Computed values

DFT-PBEsol gives the (11$\bar{2}$0) facet of Hf$_3$TiBi$_2$P$_2$ [#156] (film thickness 5.6 Å) a surface energy γ of 1.61 J/m2.
r²SCAN+rVV10 gives the (100) facet of TiCoNiZn [#119] (film thickness 7.7 Å) a surface energy γ of 2.65 J/m2.
DFT-HSE06 predicts that the (101) facet of BaMgAu [#129] (film thickness 7.9 Å) (remark: doubtful: it includes the strain energy of another functional's geometry) has a surface energy γ of 0.59 J/m2.
DFT (LDA) gives the (11$\bar{2}$0) facet of BeHfSi [#194] (film thickness 5.5 Å) (remark: doubtful: it includes the strain energy of another functional's geometry) a surface energy γ of 2.62 J/m2.
vdW-DF-cx gives the (110) surface of Ir3Ni [P4/mmm] (7.6 Å film) (remark: doubtful: it includes the strain energy of another functional's geometry) a surface energy γ of 3.60 J/m2.
rMS-RPBEl predicts that the (11$\bar{2}$0) facet of SnZrBr$_6$ [#148] (film thickness 17.1 Å) (remark: doubtful: it includes the strain energy of another functional's geometry) has a surface energy γ of -0.02 J/m2.
DFT-PBEsol predicts that the (10$\bar{1}$0) facet of Sc$_3$Rh$_4$Zn [#166] (film thickness 5.1 Å) has a surface energy γ of 2.05 J/m2.
MACE-MPA-0 (machine-learned potential) predicts that the (010) facet of Y$_2$Rh$_2$Zn [#15] (film thickness 8.0 Å) has a surface energy γ of 1.22 J/m2.